optB86b-vdW gives v(Cu)⁰ in cubic InCu4Au in F-43m, #216 (supercell size: 24 atoms) a DOS near E_F (about ±0.4 eV) of 0.331 states/eV per atom.
GGA-PBEsol predicts that Va(V)⁰ in rhombohedral VNb2Hf2C5 in R-3m, #166 (supercell size: 40 atoms) has a DOS near E_F (about ±0.4 eV) of 0.279 states/eV per atom.